[GGA-PBEsol] Ba3Ta2O8 [R-3m]: ε∞ (isotropic average) = 3.776, directionally averaged long-wavelength refractive index = 1.943, ne − no = 0.036